PET-OMat-S (machine-learned potential) run on Ru4BiP (P4mm) finished: formation enthalpy = 0.2 eV per atom
DFT (PBEsol) run on TiAu2 (I4/mmm), +0.8% biaxial strain in the (001) plane finished: (001) out-of-plane strain = -0.630 %